formula & space group & method & G-modulus [GPa] & Young's modulus [GPa] \\
\hline
Sr2TaVO6 & I4/m & r²SCAN+U & 97 & 246 \\
AlBe$_{6}$CuMg$_{4}$Te$_{16}$Zn$_{4}$ & I-4, no. 82 & r²SCAN & 25 & 64 \\
GaAl6Sb7 & P63 & r²SCAN+rVV10 & 32 & 81 \\
Zn2Be3Te5 & C2 & r²SCAN & 34 & 86 \\
Co$_{6}$Sn$_{7}$Ti$_{7}$ & R3, no. 146 & r²SCAN & 56 & 144 \\
K$_{2}$N$_{2}$O$_{5}$ & P2$_{1}$/m, no. 11 & r²SCAN & 6 & 16 \\
InS$_{6}$Sc$_{8}$Se$_{6}$ & C2/m, no. 12 & r²SCAN & 36 & 87 \\
Cl$_{3}$GeH$_{4}$N & Pna2$_{1}$, no. 33 & r²SCAN+rVV10 & 5 & 13 \\